First-principles data

crystal  system  functional  remark  transition-state level, with the zero of energy at the separated reactants [eV]  barrier height measured from the adsorbed state [eV]  transition-state destabilization by the inhibitor (positive if raised), inhibited minus uninhibited surface at their respective best sites [eV]
a-HfO₂ slab with 6.7 surface OH per nm²  reaction Hf(NO3)4 → Hf(NO3)3* + NO3* at a full inhibitor layer of aniline (bound by aniline + OH* → C6H6N* + H2O; 4.2 per nm²), less one molecule per cell,, 1.19 nm² surface unit cell  rev-vdW-DF2//r2SCAN+rVV10  not checked against measurements; from a constrained structure, not a true saddle; one patch of a glass that a learned potential made  0.18  0.79  1.93